Ba2TiMoO6 (P4/mmm), neutral Ti_Ba defect, 30-atom cell, from the pure elements by DFT (LDA) (remark: doubtful: it includes the strain energy of another functional's geometry) => ΔEf 4.12 eV